Task: estimate the AM05 result for a neutral missing Pt atom in Ti2PtAl3 [Cmmm] (36-atom cell, from the pure elements) (remark: doubtful: it includes the strain energy of another functional's geometry).
Answer: energy of formation 3.93 eV

Task: estimate the r²SCAN+rVV10 result for a neutral missing O atom (next to 1 Mn and 1 Nb) in Ba3MnNb2O9 (barium manganese niobate) [P-3m1] (30-atom cell, from the pure elements).
Answer: energy of formation 6.18 eV

Q: What does DFT (PBEsol) give for neutral interstitial Fr in FrNiBr3 [P6_3/mmc] (30-atom cell, from the pure elements)?
A: The energy of formation is 0.50 eV.

Q: What does hybrid DFT (HSE06) give for neutral Pt on the Ni site (site 5 of 5) in Fe3PtNi8 [P2/m] (24-atom cell, from the pure elements) (remark: doubtful: it includes the strain energy of another functional's geometry)?
A: The energy of formation is 0.18 eV.

Q: What does DFT (r2SCAN) give for a neutral missing K atom (site 1 of 2) in K2TlSbCl6 [R3] (30-atom cell, from the pure elements)?
A: The energy of formation is 4.27 eV.

Q: What does DFT (PBEsol) give for a neutral missing K atom in RbKAuSb [Ama2] (32-atom cell, from the pure elements) (remark: doubtful)?
A: The energy of formation is 1.41 eV.

Q: What does PET-OMat-S+D3(BJ) (machine-learned potential) give for a neutral missing Cd atom in CdHgZn2S4 [I-4] (32-atom cell, from the pure elements)?
A: The energy of formation is 3.70 eV.

Q: What does SevenNet-l3i5 (machine-learned potential) give for a neutral missing N atom (next to 2 Al and 2 In) in ordered In0.75Al0.25N [Amm2] (32-atom cell, from the pure elements)?
A: The energy of formation is 2.65 eV.

Task: estimate the DFT (r2SCAN) result for neutral Sb on the Se site in La4SbP2Se [P2/m] (32-atom cell, from the pure elements).
Answer: energy of formation 1.86 eV

Task: estimate the DFT (r2SCAN) result for a neutral missing Pt atom (next to 4 Au and 8 Pt) in Pt3Au [Pmmm] (32-atom cell, Pt-rich).
Answer: energy of formation 0.70 eV

Q: What does r²SCAN+SOC give for a neutral Ga vacancy in Ba4Ag2Ga [R-3m] (28-atom cell, from the pure elements)?
A: The energy of formation is 0.84 eV.

Task: estimate the DFT (r2SCAN) result for a neutral missing Ga atom (3-fold site) in Ba2Sr3Ga5Sn [P-6m2] (33-atom cell, from the pure elements).
Answer: energy of formation 1.51 eV

Q: What does DFT (r2SCAN) give for neutral Pt on the Co site in Co2Pt [I4/mmm] (27-atom cell, Pt-rich) (remark: doubtful: it includes the strain energy of another functional's geometry)?
A: The energy of formation is -0.12 eV.

Task: estimate the hybrid DFT (HSE06) result for a neutral missing Pd atom (next to 4 Ni and 8 Pd) in Pd6NiAg [P4/mmm] (32-atom cell, from the pure elements) (remark: doubtful: it includes the strain energy of another functional's geometry).
Answer: energy of formation 1.15 eV

Q: What does BLYP give for a neutral missing Zn atom (5-fold site) in Ca2Zn3Ga4Sn [P-4m2] (30-atom cell, from the pure elements) (remark: doubtful: it includes the strain energy of another functional's geometry)?
A: The energy of formation is 0.47 eV.

Q: What does hybrid DFT (HSE06) give for neutral Ga on the Ag site (site 2 of 2) in Ag6ZnGa5 [C2/m] (36-atom cell, from the pure elements) (remark: doubtful: it includes the strain energy of another functional's geometry)?
A: The energy of formation is 0.19 eV.

Task: estimate the DFT-LDA result for a neutral S vacancy (site 6 of 9) in TiSn4S9Se [P1] (30-atom cell, from the pure elements) (remark: doubtful: it includes the strain energy of another functional's geometry).
Answer: energy of formation 1.93 eV

Task: estimate the OFR2 result for a neutral Ga-on-Al antisite (next to 1 As and 5 P) in GaAl6P3As4 [P-1] (28-atom cell, from the pure elements) (remark: doubtful: it includes the strain energy of another functional's geometry).
Answer: energy of formation 0.59 eV

Task: estimate the hybrid DFT (HSE06) result for a neutral missing La atom (next to 5 P and 1 Sb) in ordered LaP0.8Sb0.2 [C2/m] (30-atom cell, from the pure elements) (remark: doubtful: it includes the strain energy of another functional's geometry).
Answer: energy of formation 7.80 eV

Q: What does r²SCAN+SOC give for a neutral missing vanadium atom in VMo7 [R-3m] (32-atom cell, V-rich) (remark: doubtful: it includes the strain energy of another functional's geometry)?
A: The energy of formation is 3.76 eV.

Q: What does r²SCAN+SOC give for a neutral missing Mo atom in Mo2Al [P-3m1] (27-atom cell, Al-rich)?
A: The energy of formation is 2.02 eV.

Task: estimate the DFT (r2SCAN) result for a neutral H interstitial defect in Mo7RuN8 [P3m1] (32-atom cell, from the pure elements).
Answer: energy of formation 1.79 eV

Q: What does DFT (r2SCAN) give for a neutral missing Pd atom in BaSr3Pd [Pm-3m] (35-atom cell, from the pure elements)?
A: The energy of formation is 1.20 eV.

Task: estimate the DFT (r2SCAN) result for neutral Ti on the Ir site in TiIr4Zn2Ga [P4/mmm] (32-atom cell, from the pure elements).
Answer: energy of formation 0.74 eV